## monoclinic HfO<sub>2</sub>, Nb incorporated on the Hf sublattice paired with Zr incorporated on the Hf sublattice, charge 0, spin 1/2, about C1 symmetry, nucleus: Nb with 7 O at 2.00 to 2.26 Å, part of the defect and with the most spin
DD-PBE0 on HSE06 geometries results
spin-up minus spin-down electron count in the atom's Voronoi cell: 0.768 electrons

## HfZrO4 (Pc), Ta on Hf's site next to a vacancy of O, polar orthorhombic phase, Hf and Zr in alternate (001) planes, charge 0, spin 1/2, on the O site with 2 Hf and 2 Zr at a mean 2.19 Å, about C1 symmetry, nucleus: Zr with 6 O at 2.07 to 2.36 Å, 3.27 Å from the atom with the most spin
DD-PBE0 on HSE06 geometries results
spin-up minus spin-down electron count in the atom's Voronoi cell: 0.063 electrons

## 4H-SiC, O incorporated on the C sublattice paired with S incorporated on the C sublattice, 4H polytype, charge +1, spin 1/2, on the hexagonal site of C and the hexagonal site of C, about C1 symmetry, nucleus: Si with 1 O at 1.81 Å and 3 C at 1.84 to 1.87 Å, with the most spin
r2SCAN on HSE06 geometries results
remark: probably depends on the cell's size; sensitive to the k-mesh
spin-up minus spin-down electron count in the atom's Voronoi cell: 0.107 electrons

## monoclinic ZrO2 (P21/c), La on Zr's site next to La on Zr's site, charge -1, spin 1/2, about C1 symmetry, nucleus: La with 7 O at 2.25 to 2.44 Å, part of the defect, 4.38 Å from the atom with the most spin
HSE06 results
remark: this charge is never the stable one
spin-up minus spin-down electron count in the atom's Voronoi cell: 0.002 electrons
PAW-sphere p spin population of the atom: 0.001 electrons

## Ga1 P1, antisite P on the Ga sublattice, charge +1, spin 1/2, about C3v symmetry, nucleus: Ga with 4 P at 2.34 to 2.39 Å, 6.14 Å from the atom with the most spin, mean of 3 alike
PBEsol on HSE06 geometries results
spin-up minus spin-down electron count in the atom's Voronoi cell: 0.015 electrons

## diamond cubic Si (Fd-3m), S on Si's site next to interstitial H, charge 0, spin 1/2, about C3v symmetry, nucleus: Si with 4 Si at 2.35 to 2.36 Å, 5.88 Å from the atom with the most spin, mean of 3 alike
PBEsol on HSE06 geometries results
remark: the cell is far too small for this state
spin-up minus spin-down electron count in the atom's Voronoi cell: 0.005 electrons

## Al1 N1, C incorporated on the N sublattice paired with Hf incorporated on the Al sublattice, charge -1, spin 1/2, about Cs symmetry, nucleus: Hf with 1 C at 2.05 Å and 3 N at 2.06 to 2.14 Å, part of the defect and with the most spin
DD-PBE0 on HSE06 geometries results
spin-up minus spin-down electron count in the atom's Voronoi cell: 0.275 electrons

## C (Fd-3m), N on C's site next to O on C's site, charge 0, spin 1/2, about Cs symmetry, nucleus: C with 3 C at 1.47 to 1.49 Å, with the most spin
r2SCAN on HSE06 geometries results
spin-up minus spin-down electron count in the atom's Voronoi cell: 0.652 electrons

## rutile (TiO<sub>2</sub>), Pd incorporated on the Ti sublattice, charge +1, spin 1/2, about C1 symmetry, nucleus: Ti with 6 O at 1.80 to 2.16 Å, 2.16 Å from the atom with the most spin
PBEsol on HSE06 geometries results
remark: a lower, rearranged state exists
spin-up minus spin-down electron count in the atom's Voronoi cell: -0.011 electrons

## Ge, substitutional C atom paired with a substitutional N atom, at the measured lattice, charge -2, spin 1/2, about C1 symmetry, nucleus: Ge with 4 Ge at 2.45 to 2.54 Å, 5.61 Å from the atom with the most spin
HSE06 results
remark: probably depends on the cell's size
spin-up minus spin-down electron count in the atom's Voronoi cell: 0.068 electrons
PAW-sphere s spin population of the atom: 0.008 electrons
PAW-sphere p spin population of the atom: 0.032 electrons
d contribution to the site's PAW-sphere spin magnetisation: 0.001 electrons

## low quartz (SiO<sub>2</sub>), S incorporated on the O sublattice paired with H at an interstitial site, charge 0, spin 1/2, about C1 symmetry, nucleus: Si with 3 O at 1.60 to 1.61 Å and 1 S at 2.08 Å, 2.91 Å from the atom with the most spin
HSE06 results
remark: this charge is never the stable one
spin-up minus spin-down electron count in the atom's Voronoi cell: 0.008 electrons
PAW-sphere s spin population of the atom: 0.001 electrons
PAW-sphere p spin population of the atom: 0.002 electrons
d contribution to the site's PAW-sphere spin magnetisation: 0.001 electrons

## wurtzite GaN (P63mc), Ir on Ga's site, charge -1, spin 3/2, about C3v symmetry, nucleus: Ir with 4 N at 2.11 to 2.14 Å, part of the defect and with the most spin
r2SCAN on HSE06 geometries results
spin-up minus spin-down electron count in the atom's Voronoi cell: 1.932 electrons

## zircon-type HfSiO<sub>4</sub>, B incorporated on the Si sublattice paired with antisite Si on the Hf sublattice, charge 0, spin 1/2, about C1 symmetry, nucleus: Si with 4 O at 1.57 to 1.67 Å, 3.25 Å from the atom with the most spin
HSE06 results
remark: a lower, rearranged state exists
spin-up minus spin-down electron count in the atom's Voronoi cell: 0.000 electrons

## bixbyite Y<sub>2</sub>O<sub>3</sub>, Ca incorporated on the Y sublattice paired with N incorporated on the O sublattice, charge -1, spin 1/2, on the Y site with 6 O at a mean 2.28 Å, about C1 symmetry, nucleus: Y with 1 N at 2.27 Å and 5 O at 2.27 to 2.33 Å, 2.27 Å from the atom with the most spin
DD-PBE0 on HSE06 geometries results
spin-up minus spin-down electron count in the atom's Voronoi cell: -0.005 electrons

## rutile SnO2 (P42/mnm), Ga on Sn's site next to Sb on Sn's site, charge +1, spin 1/2, about Cs symmetry, nucleus: Sn with 6 O at 2.05 to 2.09 Å, 4.72 Å from the atom with the most spin, mean of 2 alike
PBEsol on HSE06 geometries results
spin-up minus spin-down electron count in the atom's Voronoi cell: -0.001 electrons

## A-type La<sub>2</sub>O<sub>3</sub>, Y incorporated on the La sublattice, charge -1, spin 1/2, about Cs symmetry, nucleus: La with 7 O at 2.30 to 2.76 Å, 6.74 Å from the atom with the most spin
HSE06 results
remark: the defect's images may have set the spin's place
spin-up minus spin-down electron count in the atom's Voronoi cell: 0.005 electrons
d contribution to the site's PAW-sphere spin magnetisation: 0.003 electrons
f-orbital spin population in the atom's PAW sphere: 0.002 electrons

## α-Al2O3 (R-3c), Mg on Al's site next to Si on Al's site, charge -1, spin 1/2, about C1 symmetry, nucleus: Si with 3 O at 1.69 to 1.74 Å, part of the defect and with the most spin
r2SCAN on HSE06 geometries results
remark: this charge is never the stable one
spin-up minus spin-down electron count in the atom's Voronoi cell: 0.522 electrons